Calculated properties

aqueous conversion of [Ru(HO2)3(H2O)3]⁺ (distorted octahedral, singlet, ligand bound by 3 O, protonated at O ×3) to [Ru(HO2)3(H2O)3]⁺ (octahedral, triplet, ligand bound by 3 O, protonated at O ×3), ligand, in any protonation state: peroxide
functional: ωB97M-V/SMD//B3LYP-D4 with no outer waters
remark: not checked against measurements; a structure keeps a stray imaginary mode
standard Gibbs energy change at 25 °C: 18.2 kJ/mol

aqueous conversion of [Ba(HO2)(OH)(H2O)6] (distorted square antiprismatic, singlet, ligand bound by 1 OH, protonated at coordinated O) to [Ba(HO2)(OH)(H2O)4] (capped trigonal prismatic, singlet, ligand bound by 1 O and 1 OH, protonated at coordinated O), balanced by liquid water; ligand, in any protonation state: peroxide
functional: ωB97M-V/SMD//B3LYP-D4 with no outer waters
remark: not checked against measurements
standard Gibbs energy change at 25 °C: -3.7 kJ/mol

aqueous conversion of [Y(C2H7O7P2)(H2O)6]²⁺ (square antiprismatic, singlet, ligand bound by 2 phosphoryl O, protonated at alcohol O and phosphoryl O ×3) to [Y(C2H7O7P2)(H2O)7]²⁺ (dodecahedral, singlet, ligand bound by 1 phosphoryl O, protonated at alcohol O and phosphoryl O ×3), balanced by liquid water; ligand, in any protonation state: 1-hydroxyethane-1,1-diphosphonate
functional: r2SCAN-D4/SMD//B3LYP-D4 with no outer waters
remark: not checked against measurements
standard Gibbs energy change at 25 °C: 2.0 kJ/mol

aqueous conversion of [Hf(C3H6NO3)(OH)3(H2O)] (distorted octahedral, singlet, ligand bound by 1 alcohol O and 1 carboxyl O, protonated at amine N) to [Hf(C3H5NO3)(OH)2(H2O)2] (capped octahedral, singlet, ligand bound by 1 alcohol O, 1 amine N and 1 carboxyl O), balanced by liquid water; ligand, in any protonation state: L-serinate
functional: LC-ωPBE-D3(BJ)/SMD//B3LYP-D4 with no outer waters
remark: not checked against measurements
standard Gibbs energy change at 25 °C: -4.6 kJ/mol

aqueous conversion of [Ce(C2H3O2)2(H2O)6]²⁺ (bicapped square antiprismatic, singlet, ligand bound by 4 carboxyl O) to [Ce(C2H3O2)2(H2O)6]²⁺ (dodecahedral, singlet, ligand bound by 2 carboxyl O), ligand, in any protonation state: acetate
functional: PBE0-D3(BJ)/SMD//B3LYP-D4 with no outer waters
remark: not checked against measurements
standard Gibbs energy change at 25 °C: -9.9 kJ/mol

aqueous conversion of [ScF3(OH)(H2O)2]⁻ (distorted octahedral, singlet) to [ScF3(OH)(H2O)]⁻ (trigonal bipyramidal, singlet), reaction balanced with liquid water
functional: r2SCAN-D4/SMD//B3LYP-D4 with no outer waters
remark: not checked against measurements
standard Gibbs energy change at 25 °C: 6.3 kJ/mol

aqueous conversion of [Cd(C4H5O6)(H2O)6]⁺ (capped trigonal prismatic, singlet, ligand bound by 1 carboxyl O, protonated at alcohol O ×2 and carboxyl O) to [Cd(C4H5O6)(H2O)5]⁺ (octahedral, singlet, ligand bound by 1 carboxyl O, protonated at alcohol O ×2 and carboxyl O), balanced by liquid water; ligand, in any protonation state: L-tartrate
functional: r2SCAN-D4/SMD//B3LYP-D4 with no outer waters
remark: not checked against measurements
standard Gibbs energy change at 25 °C: -14.9 kJ/mol

aqueous conversion of [Fe(C6H6NO6)(H2O)2] (distorted octahedral, sextet, ligand bound by 1 amine N and 3 carboxyl O) to [Fe(C6H6NO6)(H2O)] (trigonal bipyramidal, sextet, ligand bound by 1 amine N and 3 carboxyl O), balanced by liquid water; ligand, in any protonation state: nitrilotriacetate
functional: LC-ωPBE-D3(BJ)/SMD//B3LYP-D4 with no outer waters
remark: not checked against measurements
standard Gibbs energy change at 25 °C: 8.4 kJ/mol

the aqueous conversion of [Ti(NH2OH)(H2O)5]³⁺ (octahedral, doublet, ligand bound by 1 O on N, protonated at amine N) to [Ti(NH2OH)(H2O)6]³⁺ (capped trigonal prismatic, doublet, ligand bound by 1 O on N, protonated at amine N), balanced by liquid water; ligand, in any protonation state: hydroxylamine
functional: r2SCAN-D4/SMD//B3LYP-D4 with no outer waters
remark: not checked against measurements
standard Gibbs energy change at 25 °C: 18.5 kJ/mol

the aqueous conversion of [Ca(C2H7O7P2)(H2O)5]⁺ (distorted pentagonal bipyramidal, singlet, ligand bound by 2 phosphoryl O, protonated at alcohol O and phosphoryl O ×3) to [Ca(C2H7O7P2)(H2O)4]⁺ (octahedral, singlet, ligand bound by 2 phosphoryl O, protonated at alcohol O and phosphoryl O ×3), balanced by liquid water; ligand, in any protonation state: 1-hydroxyethane-1,1-diphosphonate
functional: PBE0-D3(BJ)/SMD//B3LYP-D4 with no outer waters
remark: not checked against measurements
standard Gibbs energy change at 25 °C: 3.1 kJ/mol

aqueous conversion of [Co(C2H3O2)3(H2O)3]⁻ (octahedral, quartet, ligand bound by 3 carboxyl O) to [Co(C2H3O2)3(H2O)2]⁻ (octahedral, quartet, ligand bound by 4 carboxyl O), balanced by liquid water; ligand, in any protonation state: acetate
functional: ωB97M-V/SMD//B3LYP-D4 with no outer waters
remark: not checked against measurements
standard Gibbs energy change at 25 °C: -1.7 kJ/mol

the aqueous conversion of [Ni(NH3)3(H2O)3]³⁺ (octahedral, doublet) to [Ni(NH3)3(H2O)3]³⁺ (octahedral, quartet)
functional: LC-ωPBE-D3(BJ)/SMD//B3LYP-D4 with no outer waters
remark: not checked against measurements
standard Gibbs energy change at 25 °C: 109.1 kJ/mol

the aqueous conversion of [MoO2(C3H2O4)(C3H3O4)(H2O)]⁻ (distorted octahedral, singlet, ligand bound by 3 carboxyl O, protonated at carboxyl O) to [MoO2(C3H2O4)(C3H3O4)]⁻ (octahedral, singlet, ligand bound by 4 carboxyl O, protonated at carboxyl O), balanced by liquid water; ligand, in any protonation state: malonate
functional: LC-ωPBE-D3(BJ)/SMD//B3LYP-D4 with no outer waters
remark: not checked against measurements
standard Gibbs energy change at 25 °C: -6.8 kJ/mol

aqueous conversion of [Ti(C6H6O7)(OH)(H2O)2]⁺ (distorted octahedral, singlet, ligand bound by 1 alcohol O and 2 carboxyl O, protonated at carboxyl O ×2) to [TiO(C6H7O7)(H2O)2]⁺ (octahedral, singlet, ligand bound by 1 alcohol OH and 2 carboxyl O, protonated at carboxyl O ×2 and coordinated alcohol O), balanced by liquid water; ligand, in any protonation state: citrate
functional: PBE0-D3(BJ)/SMD//B3LYP-D4 with no outer waters
remark: not checked against measurements
standard Gibbs energy change at 25 °C: 16.9 kJ/mol

aqueous conversion of [Cr(C2H7NO)(C2H8NO)(OH)(H2O)2]³⁺ (octahedral, quartet, ligand bound by 2 alcohol OH and 1 amine N, protonated at amine N and coordinated alcohol O ×2) to [Cr(C2H7NO)2(H2O)4]³⁺ (octahedral, quartet, ligand bound by 2 amine N, protonated at alcohol O ×2), balanced by liquid water; ligand, in any protonation state: ethanolamine
functional: r2SCAN-D4/SMD//B3LYP-D4 with no outer waters
remark: not checked against measurements
standard Gibbs energy change at 25 °C: 26.3 kJ/mol

the aqueous conversion of [Fe(C6H4O2)(OH)(H2O)2]⁻ (distorted trigonal bipyramidal, quintet, ligand bound by 2 phenolic O) to [Fe(C6H4O2)(OH)(H2O)]⁻ (tetrahedral, quintet, ligand bound by 2 phenolic O), balanced by liquid water; ligand, in any protonation state: catecholate
functional: LC-ωPBE-D3(BJ)/SMD//B3LYP-D4 with no outer waters
remark: not checked against measurements
standard Gibbs energy change at 25 °C: -6.8 kJ/mol